Within r2SCAN meta-GGA, a S substitutional on N (S(N)) (site 1 of 2) in Ta3CN2 (space group P-6m2) (sublattice concentration 1/16) is found to have a density of states within about 0.4 eV of the Fermi level of 0.326 states/eV per atom.
Within DFT (PBEsol), PtNi2Cu3 (space group R-3m) is found to have a density of states within about 0.4 eV of the Fermi level of 1.078 states/eV per atom, a spin polarisation near the Fermi level of -26.30 %, a shear modulus (Hill average) of 71.20 GPa, a Young's modulus (Hill average) of 191.5 GPa, an elastic constant C11 of 324.5 GPa and an elastic constant C12 of 174.5 GPa.